TASK predicts that C on Si's site near the interface of nitrided SiO2 on the polar faces of 4H-SiC (1.1 Å into the 4H-SiC from interface 2, the C face, (000-1), of 4H-SiC against nitrided SiO2, at a site bonded to 2 C + 2 N) (remark: one site in one model; shallow levels aren't counted; includes a wider rearrangement of the stack; its rebonding leaves an atom further out short of a bond) has a stable charge state at the VBM of 4H-SiC of 2 e and a q(EF = EC), 4H-SiC of -2 e.